{"formula": "lutetium tantalum sulfide LuTaS₄", "sg": "No. 15", "xc": "DFT (r2SCAN)", "heat of formation [eV per atom]": -1.5}
{"formula": "MnIrO3", "sg": "R-3", "xc": "DFT-PBEsol", "remark": "not the ground state", "heat of formation [eV per atom]": -1.0}
{"formula": "titanium vanadium indium carbide TiVInC", "sg": "No. 164", "xc": "r²SCAN+D3(BJ)", "heat of formation [eV per atom]": -0.6}
{"formula": "Cu₂PtNiSr₄P₄", "sg": "No. 44", "xc": "SCAN", "remark": "doubtful: it includes the strain energy of another functional's geometry", "heat of formation [eV per atom]": -1.0}
{"formula": "Co-Cu-Sn compound CoCuSn₄", "sg": "No. 123", "xc": "LAK", "heat of formation [eV per atom]": 0.2}
{"formula": "AlTe (aluminum monotelluride)", "sg": "No. 225", "xc": "r²SCAN+D3(BJ)", "heat of formation [eV per atom]": -0.2}
{"formula": "Ti2W2CN", "sg": "I-4m2", "xc": "DFT-PBEsol", "heat of formation [eV per atom]": -0.7}
{"formula": "Ta-Mn-Ir-Ni compound TaMnIrNi", "sg": "No. 47", "xc": "r²SCAN-L", "remark": "doubtful: it includes the strain energy of another functional's geometry", "heat of formation [eV per atom]": -0.4}
{"formula": "W₃Nb₃Ge₂Si", "sg": "No. 189", "xc": "DFT (LDA)", "remark": "doubtful: it includes the strain energy of another functional's geometry", "heat of formation [eV per atom]": -0.4}
{"formula": "SnHg2ZnTe4", "sg": "P-4m2", "xc": "r²SCAN+rVV10+SOC", "heat of formation [eV per atom]": -0.2}
{"formula": "MgAu2GeO4", "sg": "I-4", "xc": "DFT-PBEsol", "heat of formation [eV per atom]": -1.0}
{"formula": "magnesium hafnium antimonide MgHfSb", "sg": "No. 129", "xc": "rSCAN", "heat of formation [eV per atom]": -0.5}
{"formula": "N₂Se₃O₂", "sg": "No. 15", "xc": "r²SCAN+D3(BJ)", "heat of formation [eV per atom]": 0.2}
{"formula": "ordered Al₂Se₀.₅S₂.₅", "sg": "No. 1", "xc": "SOGGA", "heat of formation [eV per atom]": -0.9}
{"formula": "Au-Mg-Bi compound AuMgBi", "sg": "No. 166", "xc": "AM05", "remark": "doubtful: it includes the strain energy of another functional's geometry", "heat of formation [eV per atom]": -0.3}
{"formula": "La-Rh-In compound LaRhIn₅", "sg": "No. 123", "xc": "DFT (r2SCAN)", "heat of formation [eV per atom]": -0.6}